{"compound": "cubic yttrium(III) oxide", "system": "oxygen–yttrium divacancy (V_O–V_Y), charge 0, spin 1/2, on the Y site with 6 O at a mean 2.28 Å, about C1 symmetry, nucleus: Y with 6 O at 2.21 to 2.36 Å, 2.34 Å from the atom with the most spin", "method": "DD-PBE0 on HSE06 geometries", "remark": "this charge is never the stable one; the isotropic part lacks core polarization", "⁸⁹Y isotropic hyperfine coupling constant [MHz]": 6.25, "Y-89 axial HFCC b (A∥ = a_iso + 2b) [MHz]": 0.18}